formula; functional; zero-point contribution to the reaction enthalpy [kJ/mol]
vapor-phase N2H4 addition to WOF4 producing W(NH2NH)(OH)F4; ωB97X-D3(BJ); 6.2